At the HLE16 level, a neutral interstitial lithium atom in TlGeSbBr6 [P312, No. 149] (27-atom cell) shows a calculated widest gap in the density of states around EF of 2.147 eV and a calculated occupied-unoccupied gap of 0.000 eV.
At the r2SCAN0 level, a neutral interstitial hydrogen atom in Ti2VO6 [P42/mnm, No. 136] (36-atom cell) (remark: doubtful) shows a calculated widest gap in the density of states around EF of 2.207 eV.
At the r²SCAN level, fluorine replacing oxygen (site 1 of 4) in CdSn3O4 [P21/m, No. 11] (1 in 16) (remark: doubtful: it includes the strain energy of another functional's geometry) shows a ΔE_sub of -1.23 eV.
According to GGA-PBEsol, copper replacing cobalt (14-fold site) in Fe6Co3Pt2Ni [P4mm, No. 99] (16.7% Cu) has a length of lattice vector a of 2.665 Å, a c-axis lattice parameter of 19.97 Å, an average bond length at the dopant site (14 nearest neighbors) of 2.619 Å and a change in cell volume per atom of 0.402 %.
At the r²SCAN level, lead replacing platinum in RuPtNiAl3 [P4mm, No. 99] (1 in 4) shows a length of lattice vector a of 3.036 Å, a c-axis lattice parameter of 8.885 Å, an average bond length at the dopant site (14 nearest neighbors) of 2.905 Å and a change in cell volume per atom of 3.991 %.
According to LDA, Sc5AsSe5 [C2/m] has an average DOS within approximately ±0.4 eV of the Fermi level of 0.351 states/eV per atom.
According to HSE03, hafnium replacing calcium in Ca2MgCu3Sn4 [C222, No. 21] (1 in 6) has an average DOS within approximately ±0.4 eV of the Fermi level of 0.267 states/eV per atom.
At the GGA-PBEsol level, lead replacing aluminum (next to 6 Al and 6 Mn) in MnAl2 [Cmcm, No. 63] (1 in 24) (remark: not the ground state) shows an average DOS within approximately ±0.4 eV of the Fermi level of 0.539 states/eV per atom, a spin polarization P close to the Fermi level of -30.28 %, a M_tot per cell of 19.24 μ_B and a highest spin magnetic moment among all atomic sites of 1.844 μ_B.
According to GGA-PBEsol, cadmium replacing silver in YRhAuAg [Pmmm, No. 47] (1 in 8) has a ΔE_sub of 0.33 eV.
At the LDA level, neutral antisite chromium on the indium sublattice (6-fold site) in CrIn2Se4 [Imma, No. 74] (28-atom cell) shows an average DOS within approximately ±0.4 eV of the Fermi level of 0.345 states/eV per atom, a spin polarization P close to the Fermi level of 31.33 %, a M_tot per cell of 17.31 μ_B and a highest spin magnetic moment among all atomic sites of 3.676 μ_B.
According to HSE06, the (100) surface plane of TiW3N4 [Imm2, No. 44] (7.1 Å film) (remark: doubtful: it includes the strain energy of another functional's geometry) has an E_surf of 2.57 J/m2.
At the HISS level, Zr4Sn2CN [P-3m1, No. 164] shows an average DOS within approximately ±0.4 eV of the Fermi level of 0.316 states/eV per atom.
According to r2SCAN+D3(BJ)-ATM, the (110) surface plane of KSrRhH6 [F-43m, No. 216] (10.8 Å film) has an ionization potential (IP) of 5.16 eV.
According to HSE06, the (110) surface of Pt3AuZn4 [P4/mmm] (4.0 Å film) has an average DOS within approximately ±0.2 eV of the Fermi level of 0.304 states/eV per atom.
At the r²SCAN level, lithium replacing gallium (5-fold site) in SrPtGa3 [C2/c, No. 15] (1 in 18) shows an average DOS within approximately ±0.4 eV of the Fermi level of 0.337 states/eV per atom.
According to GGA-PBEsol, Cd substituting for Al (next to 9 Al, 2 Mo and 3 Ru) in MoRuAl4 [Cmmm] (1 in 24) has an average DOS within approximately ±0.4 eV of the Fermi level of 0.821 states/eV per atom.
According to r²SCAN, oxygen replacing nitrogen in Zr4BN2 [Cmcm, No. 63] (1 in 12) has a ΔE_sub of -1.68 eV.
According to HSE06, a neutral interstitial hydrogen atom in Zn3Se2Te [C222, No. 21] (24-atom cell) (remark: doubtful: a missing or small moment may come from starting with too little spin, or none) has a calculated widest gap in the density of states around EF of 1.791 eV and a calculated occupied-unoccupied gap of 0.000 eV.
According to OFR2, the (001) surface of AgZn4 [Immm] (20.4 Å film) has a workfunction of 4.04 eV.
According to r2SCAN+rVV10, neutral antisite cobalt on the aluminum sublattice in CoAl2TeO8 [Cmmm, No. 65] (24-atom cell) has a M_tot per cell of 2 μ_B and a highest spin magnetic moment among all atomic sites of 0.652 μ_B.
At the DD-r2SCANH level, RbMnCl2Br [I4/mcm, No. 140] shows a calculated widest gap in the density of states around EF of 6.207 eV, a calculated occupied-unoccupied gap of 6.207 eV and a highest spin magnetic moment among all atomic sites of 4.569 μ_B.
According to HSE06, In2AlSb3 [Cm, No. 8] has a calculated energy band gap of 0.00 eV.
According to PET-OMAD-S (machine-learned potential), the (010) surface plane of GaAlBAs3 [Cm, No. 8] (9.4 Å film) has an E_surf of 0.68 J/m2.
According to SCAN+rVV10, a neutral selenium vacancy (site 1 of 4) in SnPt3Se8 [P-3m1, No. 164] (36-atom cell) has an average DOS within approximately ±0.4 eV of the Fermi level of 0.199 states/eV per atom.